Task: estimate the r2SCAN result for LaMnAs2 in #139.
Answer: net spin moment 0.0 μB per atom

Task: estimate the r2SCAN result for TlCoHfS3 in #11.
Answer: net spin moment 0.0 μB per atom

Q: What does r2SCAN+rVV10 give for GaTiSe3 in #62?
A: The net spin moment is 0.0 μB per atom.

Q: What does r2SCAN give for NaLiRuCl6 in #163?
A: The net spin moment is 0.0 μB per atom.